Computed values

| formula | symmetry | case | method | wire-grid polarisation extinction ratio for 248 nm light [dB] | WGP transmission T (λ = 248 nm) [%] |
|---|---|---|---|---|---|
| Co9Ge4H2 | Fmm2 | gap: HSE06, wavelength: 248, period: 100, width: 30, height: 150 | Meep, on r2SCAN | 32.8 | 44 |